transition-state theory on HSE06-D3(BJ)//r2SCAN+rVV10 run on methylated a-SiO2 representing SiOCH, with surface densities of 2.8 nm⁻² for Si-CH3 and 1.4 nm⁻² for OH, reaction Ru(PhEt)(Et-chd) → Ru(PhEt)* + Et-chd (Ru(PhEt)(Et-chd) = (1-ethyl-1,4-cyclohexadiene)(ethylbenzene)ruthenium), 10 Pa gas pressure, 1.45 nm² cell (remark: r2SCAN+rVV10 missed its lab check on sticking probabilities; a lower path may exist; an upper limit; from a constrained structure, not a true saddle; one patch of a glass that a learned potential made; other bonds change too; the final products' energy is unknown; the product isn't quite the equation's; the slab may have a lower form; with estimated vibrations) finished: log10 of the site-normalised net rate (s⁻¹) at 150 °C, parallel reactions not considered = -13.2, log10 of the site-normalised net rate (s⁻¹) at 250 °C, parallel reactions not considered = -11.2, log10 of the site-normalised net rate (s⁻¹) at 350 °C, parallel reactions not considered = -9.8, log10 of the site-normalised net rate (s⁻¹) at 450 °C, parallel reactions not considered = -8.8
transition-state theory on HSE06-D3(BJ)//r2SCAN+rVV10 run on amorphous Si3N4 surface with 4.3 NH2 nm⁻² and 4.3 NH nm⁻², reaction N-H* + HfCp(NMe2)3 → N-Hf(C5H5)(NMe2)2* + HNMe2 (HfCp(NMe2)3 = (cyclopentadienyl)tris(dimethylamido)hafnium) at a full inhibitor layer of hexafluoroacetylacetone (enol) (bound by Hhfac + NH2* → C5HO2F6* + NH3; 1.7 per nm²), less one molecule per cell,, 10 Pa gas pressure, 1.16 nm² cell (remark: not checked against measurements; its edge-sharing tetrahedra may be unusually reactive; one patch of a glass that a learned potential made; the slab has a lower form; with estimated vibrations) finished: log10 of the site-normalised net rate (s⁻¹) at 150 °C, parallel reactions not considered = 1.3, log10 of the site-normalised net rate (s⁻¹) at 250 °C, parallel reactions not considered = 0.2, log10 of the site-normalised net rate (s⁻¹) at 350 °C, parallel reactions not considered = -0.4
transition-state theory on rev-vdW-DF2//r2SCAN+rVV10 run on W(110) (clean surface), reaction [C2H6N]* + Hf(NEtMe)4 → NEtMe* + [C2H6N]Hf(NEtMe)3 (Hf(NEtMe)4 = tetrakis(ethylmethylamido)hafnium) at a full inhibitor layer of bis(dimethylamino)dimethylsilane (bound by SiMe2(NMe2)2 → SiC4H12N* + C2H6N*; 1.3 per nm²), 10 Pa gas pressure, 1.48 nm² cell (remark: not checked against measurements; from a constrained structure, not a true saddle; the final products' energy is unknown; with estimated vibrations) finished: log10 of the site-normalised net rate (s⁻¹) at 150 °C, parallel reactions not considered = -38.7, log10 of the site-normalised net rate (s⁻¹) at 250 °C, parallel reactions not considered = -32.7, log10 of the site-normalised net rate (s⁻¹) at 350 °C, parallel reactions not considered = -28.6
transition-state theory on optB88-vdW//r2SCAN+rVV10 run on amorphous Ta2O5 with 4.7 OH/nm², reaction O-H* + Mo(NtBu)2(NMe2)2 → O-Mo(NtBu)(NHtBu)(NMe2)2* (Mo(NtBu)2(NMe2)2 = bis(tert-butylimido)bis(dimethylamido)molybdenum), 10 Pa gas pressure, 1.27 nm² cell (remark: r2SCAN+rVV10 missed its lab check on sticking probabilities; a lower, reacted state exists; crowded by its periodic images; one patch of a glass that a learned potential made; the product can fall back, so it assumes a further step that takes 1 s; the slab has a lower form; with estimated vibrations) finished: log10 of the site-normalised net rate (s⁻¹) at 150 °C, parallel reactions not considered = 0.0, log10 of the site-normalised net rate (s⁻¹) at 250 °C, parallel reactions not considered = -0.1, log10 of the site-normalised net rate (s⁻¹) at 350 °C, parallel reactions not considered = -2.0, log10 of the site-normalised net rate (s⁻¹) at 450 °C, parallel reactions not considered = -4.2